Computed values

formula, symmetry, theory, incompressibility [GPa]
CaRhO3, Pnma, r2SCAN, 157
Ca3Ge2, R-3, r2SCAN, 37